Simulation summary

| Compound | Space group | Functional | V/N [Å³/atom] |
|---|---|---|---|
| potassium titanium oxide K2Ti8O17 | C2/m | DFT-r2SCAN | 13.2 |
| intermetallic ZrNiPd2 | P4/mmm | DFT-r2SCAN | 15.0 |